compound	symmetry	functional	density [g/cm³]	mean distance to the nearest neighbour [Å]	lattice constant a [Å]	lattice constant c [Å]	mean distance from the N site to its 4 nearest neighbours [Å]
trigonal Ga5AlN6	P3m1, #156	GGA-PBE	5.493	1.950	3.199	15.68	1.959